Calculated properties

Task: estimate the r2SCAN+rVV10 result for NaBe2As2 (space group P-3m1).
Answer: density 3.70 g cm⁻³, energy above the lowest-energy combination of other phases 40 meV atom⁻¹, E_coh 3.37 eV per atom and N(EF) 0.26 per eV per atom

Task: estimate the r2SCAN+rVV10 result for KNi2Se2 (space group I4/mmm).
Answer: density 5.30 g cm⁻³, energy above the lowest-energy combination of other phases 29 meV atom⁻¹, E_coh 3.86 eV per atom and N(EF) 0.51 per eV per atom

Q: What does DFT-r2SCAN give for DyPt3Ga2 (space group P63/mmc)?
A: The density is 14.39 g cm⁻³, the energy above the lowest-energy combination of other phases is -22 meV atom⁻¹ and the N(EF) is 0.32 per eV per atom.

Task: estimate the DFT-r2SCAN result for Li2OsIr4Zn (space group P-6m2).
Answer: density 15.60 g cm⁻³, energy above the lowest-energy combination of other phases 116 meV atom⁻¹, E_coh 5.27 eV per atom and N(EF) 0.77 per eV per atom

As measured, K2GeF6 (P-3m1) has a density of 3.32 g/cm³.
Q: What does r2SCAN+rVV10 give for trigonal potassium hexafluorogermanate?
A: The density is 3.61 g cm⁻³, the energy above the lowest-energy combination of other phases is -72 meV atom⁻¹ and the E_coh is 4.30 eV per atom.

Task: estimate the r2SCAN+rVV10 result for Sn2Sb2Se5 (space group P-3m1).
Answer: density 5.98 g cm⁻³, energy above the lowest-energy combination of other phases 30 meV atom⁻¹ and E_coh 3.24 eV per atom

Task: estimate the r2SCAN+rVV10 result for BaHfAlP3 (space group Cmcm).
Answer: density 5.26 g cm⁻³, energy above the lowest-energy combination of other phases 24 meV atom⁻¹, E_coh 5.05 eV per atom and N(EF) 0.02 per eV per atom

Q: What does r2SCAN+rVV10 give for Cu3NbSe2S2 (space group Cmm2)?
A: The density is 4.98 g cm⁻³, the energy above the lowest-energy combination of other phases is -1 meV atom⁻¹ and the E_coh is 4.48 eV per atom.

Task: estimate the r2SCAN+rVV10 result for Na4BaTe2 (space group Pm).
Answer: density 3.09 g cm⁻³, energy above the lowest-energy combination of other phases 50 meV atom⁻¹, E_coh 2.71 eV per atom and N(EF) 0.14 per eV per atom

Task: estimate the DFT-r2SCAN result for NaLaTi2O6 (space group R32).
Answer: density 5.10 g cm⁻³ and E_coh 6.45 eV per atom

Task: estimate the DFT-r2SCAN result for LaPdGe3 (space group I4mm).
Answer: density 7.58 g cm⁻³, energy above the lowest-energy combination of other phases 2 meV atom⁻¹, E_coh 4.64 eV per atom and N(EF) 0.23 per eV per atom

Task: estimate the r2SCAN+rVV10 result for thallium hexachlorostannate (space group Fm-3m).
Answer: density 5.11 g cm⁻³, energy above the lowest-energy combination of other phases -81 meV atom⁻¹ and E_coh 3.09 eV per atom

Q: What does rev-vdW-DF2 give for Sr2SbTe2F3 (space group P4/nmm)?
A: The density is 5.28 g cm⁻³.

Q: What does DFT-PBE give for ordered LaIn0.25Al0.75 (space group Amm2)?
A: The density is 5.66 g cm⁻³, the energy above the lowest-energy combination of other phases is 23 meV atom⁻¹, the E_coh is 4.11 eV per atom and the N(EF) is 0.45 per eV per atom.

Q: What does r2SCAN+rVV10 give for BeHI (space group P21/c)?
A: The density is 3.65 g cm⁻³, the energy above the lowest-energy combination of other phases is 12 meV atom⁻¹ and the E_coh is 2.93 eV per atom.

Q: What does DFT-r2SCAN give for Ca2Pt2In (space group C2/c)?
A: The density is 8.58 g cm⁻³, the energy above the lowest-energy combination of other phases is -34 meV atom⁻¹, the E_coh is 4.57 eV per atom and the N(EF) is 0.32 per eV per atom.

Q: What does DFT-r2SCAN give for AlGe4Si5 (space group I-4) (no spin)?
A: The density is 3.51 g cm⁻³, the E_coh is 4.18 eV per atom and the N(EF) is 0.275 per eV per atom.

Task: estimate the DFT-r2SCAN result for lithium scandium pyrophosphate (space group C2).
Answer: density 3.02 g cm⁻³, energy above the lowest-energy combination of other phases 7 meV atom⁻¹ and E_coh 5.77 eV per atom

Q: What does DFT-r2SCAN give for Y2(CO3)3 (space group C2)?
A: The density is 3.66 g cm⁻³ and the E_coh is 6.37 eV per atom.

Q: What does r2SCAN+rVV10 give for MnAs4 (space group P21/c)?
A: The density is 5.55 g cm⁻³, the E_coh is 3.29 eV per atom and the N(EF) is 0.284 per eV per atom.

Task: estimate the DFT-r2SCAN result for TiOsO3Cl2 (space group Pmmm) (no spin).
Answer: density 5.12 g cm⁻³, E_coh 4.94 eV per atom and N(EF) 0.218 per eV per atom

Q: What does DFT-r2SCAN give for TiNb2Sn (space group P42/mmc)?
A: The density is 7.92 g cm⁻³, the energy above the lowest-energy combination of other phases is 44 meV atom⁻¹, the E_coh is 5.45 eV per atom and the N(EF) is 1.15 per eV per atom.

Task: estimate the DFT-r2SCAN result for Na3GaAl2F12 (space group C2).
Answer: density 2.88 g cm⁻³, energy above the lowest-energy combination of other phases 35 meV atom⁻¹ and E_coh 4.69 eV per atom

Q: What does r2SCAN+rVV10 give for Ba2P2S6 (space group P21/c)?
A: The density is 3.44 g cm⁻³, the energy above the lowest-energy combination of other phases is -64 meV atom⁻¹ and the E_coh is 4.40 eV per atom.

In the lab, KCuO (KAgO type, I-4m2) shows a density of 3.27 g/cm³ (directly measured density).
Task: estimate the DFT-r2SCAN result for KCuO (space group I4/mmm).
Answer: density 3.36 g cm⁻³, energy above the lowest-energy combination of other phases -60 meV atom⁻¹ and E_coh 3.62 eV per atom

Task: estimate the r2SCAN+rVV10 result for Ca3O(OH)4 (space group R-3m).
Answer: density 2.58 g cm⁻³, energy above the lowest-energy combination of other phases 9 meV atom⁻¹ and E_coh 4.77 eV per atom

Task: estimate the DFT-r2SCAN result for SrIr2GeSi (space group I4mm).
Answer: density 10.33 g cm⁻³, energy above the lowest-energy combination of other phases -8 meV atom⁻¹, E_coh 5.77 eV per atom and N(EF) 0.24 per eV per atom

In experiments on NiBe (Pm-3m), the density is 6.25 g/cm³ (B2).
Task: estimate the DFT-r2SCAN result for nickel beryllide (space group Pm-3m).
Answer: density 6.48 g cm⁻³, energy above the lowest-energy combination of other phases -81 meV atom⁻¹, E_coh 4.69 eV per atom and N(EF) 0.53 per eV per atom

Task: estimate the DFT-r2SCAN result for ordered LiBeAs0.5P0.5 (space group P4/nmm).
Answer: density 2.78 g cm⁻³, energy above the lowest-energy combination of other phases 5 meV atom⁻¹ and E_coh 3.45 eV per atom

Task: estimate the r2SCAN+rVV10 result for Li3BaCd2P3 (space group R3m).
Answer: density 4.34 g cm⁻³, energy above the lowest-energy combination of other phases 32 meV atom⁻¹ and E_coh 3.01 eV per atom

Task: estimate the DFT-r2SCAN result for SrLa2Ta2N6 (space group I4/mmm).
Answer: density 7.95 g cm⁻³, energy above the lowest-energy combination of other phases -9 meV atom⁻¹ and E_coh 6.46 eV per atom

When As2O5 (P212121) is measured, the cohesive energy is 4.0329 eV per atom (0 K). When As2O5 (phase not stated) is measured, the density is 4.32 g/cm³ (amorphous powder).
Task: estimate the r2SCAN+rVV10 result for orthorhombic arsenic(V) oxide.
Answer: density 4.52 g cm⁻³, energy above the lowest-energy combination of other phases -154 meV atom⁻¹ and E_coh 4.17 eV per atom